crystal  space group  case  functional  remark  result  experiment
ordered Mg₀.₂₅Cd₀.₇₅Te  I4̄2m, #121  -  r2SCAN  -  atomic volume 34.9 Å^3/atom  -
RhAsSe  P213  -  MS-B86bl  -  formation enthalpy -0.59 eV/atom  -
ErAl2  P6/mmm  -  PBEsol  -  maximum site-projected spin moment 2.492 μ_B  ErAl2 (Fd-3m): ordered moment = 8.8 μB (for Er, neutron diffraction)
CuHg₂GaSe₄  I4̄, #82  +2.25% shear strain between [110] and [001]  PBEsol  -  total energy per atom referenced to zero strain 1.130 meV atom⁻¹; shear component of the stress tensor 0.654 GPa  -
NbAgCo3Ni  R3m  -0.75% biaxial strain in the (0001) plane  r2SCAN  -  magnetic moment per atom 0.69 Bohr magnetons per atom  -
ScBrCl₂  P1, #1  -  r²SCAN+D3(BJ)  -  Cl–neighbour distance averaged over the 2 closest atoms 2.492 Å  -
KGaF4  P4/mmm  -  HSE06  -  computed Eg^dir 8.190 eV  -
HfAuAl  P6₃/mmc, #194  -  AM05  -  density of states within about 0.2 eV of the Fermi energy 0.733 states/eV per atom  -
N₂SeS₂O₂  C2/c, #15  -  HSE06+D3(BJ)  -  computed Eg^dir 2.576 eV  -
ordered Ga₀.₂Al₀.₈N  I4̄, #82  at 2.5 GPa  rMS-RPBEl  -  atomic volume 10.7 Å^3/atom  -
BeZn3S2Se2  R3m  -  DD-r²SCANH  -  computed Eg^dir 3.499 eV  -
KRbAl₂Se₄  Pm, #6  -  r2SCAN  without LO-TO splitting  ω_max(Γ) 452 cm-1  -
silicon ditelluride (SiTe₂)  I4̄2d, #122  -1.6% uniaxial strain along [001]  r2SCAN  -  atomic volume 34.6 Å^3/atom  -
Sb₂AsP₉  P1, #1  -  rVV10  -  atomic volume 22.4 Å^3/atom  -
Al₄NPAs₂  P4̄m2, #115  -  PBEsol  -  formation enthalpy -0.51 eV/atom  -
tin dioxide (SnO₂)  Ibam, #72  at 6 GPa  HSE06+D3  -  computed band gap Eg 2.40 eV  SnO2 (phase not stated): band gap = 3.5 eV (approximate value, undoped n-type)